When the reaction O-[C3H9Si]* + LaCp3 → O-La(C5H5)2* + [C3H9Si]C5H5 (LaCp3 = tris(cyclopentadienyl)lanthanum) at a full inhibitor layer of (dimethylamino)trimethylsilane (bound by SiMe3(NMe2) + H* → SiC3H9* + C2H7N; 2.5 per nm²), less one molecule per cell, on non-crystalline HfO2 with 6.7 surface OH groups per square nanometer (1.19 nm² surface unit cell, gas-phase pressure of 10 Pa) is calculated with transition-state theory on r2SCAN+rVV10 (remark: not checked against measurements; a spectator ligand has slipped on or left its metal; one patch of a glass that a learned potential made; with estimated vibrations), the log10 of net reaction events per site per second at 150 °C, disregarding competing reactions is -18.1, the log10 of net reaction events per site per second at 250 °C, disregarding competing reactions is -14.9 and the log10 of net reaction events per site per second at 350 °C, disregarding competing reactions is -12.9.
When Mo(CO)6 adsorbed on a full inhibitor layer of hexafluoroacetylacetone (enol) (bound by Hhfac → C5HO2F6* + ½ H2; 2.8 per nm²), less one molecule per cell, on bare TiN(100) surface (cell footprint 1.78 nm²) is calculated with transition-state theory on optB88-vdW//r2SCAN+rVV10 (remark: not checked against measurements; its electronic state is in doubt; with estimated vibrations), the Arrhenius activation energy of molecular desorption at 250 °C is 0.64 eV, the log10 of the rate coefficient for molecular desorption in s⁻¹ at 150 °C is 11.3 and the log10 of the rate coefficient for molecular desorption in s⁻¹ at 250 °C is 12.8.